DFT results

Task: estimate the r²SCAN+rVV10 result for a reorganized amorphous SiO₂ surface with free OH sites after HCl adsorption to a coverage of 2.8 nm⁻² (1.45 nm² cell) (remark: a rebuilt layer, which a real surface needn't reach; one patch of a glass that a learned potential made).
Answer: highest occupied level of the slab's upper half (relative to vacuum) -8.51 eV and lowest unoccupied level of the slab's upper half (relative to vacuum) -2.12 eV

Q: What does r²SCAN+rVV10 give for diamond(100)-(2×1), with one H on each dimer atom, after replacing 11.9 H per nm² by F (1.01 nm² cell) (remark: this method missed its lab check on level shifts)?
A: The highest occupied level of the slab's upper half (relative to vacuum) is -7.57 eV and the lowest unoccupied level of the slab's upper half (relative to vacuum) is -2.31 eV.

Q: What does r²SCAN+rVV10 give for NH₂/H-terminated GaN(101̄0) (NH₂ on every top Ga, H on every top N) with 1.0 NH₂ nm⁻² exchanged for F (0.99 nm² cell)?
A: The highest occupied level of the slab's upper half (relative to vacuum) is -5.65 eV and the lowest unoccupied level of the slab's upper half (relative to vacuum) is -2.79 eV.

Task: estimate the r²SCAN+rVV10 result for HF-modified AlN(0001) (8.0 HF adsorbed per nm², top Al initially 75% OH-capped and 25% H₂O-capped) (1.00 nm² cell) (remark: a rebuilt layer, which a real surface needn't reach; the polar slab has an unscreened field; the starting surface has a lower form).
Answer: highest occupied level of the slab's upper half (relative to vacuum) -7.26 eV and lowest unoccupied level of the slab's upper half (relative to vacuum) -1.79 eV

Q: What does HSE06//r²SCAN+rVV10 give for surface-fluorinated rutile GeO₂(110) with F in terminal (5.6 nm⁻²) and bridging (5.6 nm⁻²) sites, plus 2 F in place of each of 0.9 O atoms per nm² (1.07 nm² cell) (remark: a rebuilt layer, which a real surface needn't reach; sensitive to the slab's thickness)?
A: The highest occupied level of the slab's upper half (relative to vacuum) is -10.39 eV and the lowest unoccupied level of the slab's upper half (relative to vacuum) is -6.45 eV.

Q: What does HSE06//r²SCAN+rVV10 give for S-covered Ge(100) at 3.1 S atoms/nm², starting from the clean p(2×2) buckled-dimer surface (1.28 nm² cell) (remark: a rebuilt layer, which a real surface needn't reach; r2SCAN+rVV10 missed its lab check on level shifts)?
A: The highest occupied level of the slab's upper half (relative to vacuum) is -5.98 eV and the lowest unoccupied level of the slab's upper half (relative to vacuum) is -5.27 eV.

Task: estimate the HSE06//r²SCAN+rVV10 result for H-adsorbed β-Si₃N₄(0001) (rearranged, initially bare, 2.7 atoms/nm²) (1.50 nm² cell).
Answer: highest occupied level of the slab's upper half (relative to vacuum) -6.37 eV and lowest unoccupied level of the slab's upper half (relative to vacuum) -2.27 eV

Q: What does r²SCAN+rVV10 give for pristine p(2×2)-reconstructed Si₀.₅Ge₀.₅(100) slab with tilted dimers after H adsorption at 13.1 per nm² (1.23 nm² cell) (remark: a rebuilt layer, which a real surface needn't reach; one random arrangement of the alloy; this method missed its lab check on level shifts)?
A: The highest occupied level of the slab's upper half (relative to vacuum) is -5.07 eV and the lowest unoccupied level of the slab's upper half (relative to vacuum) is -3.47 eV.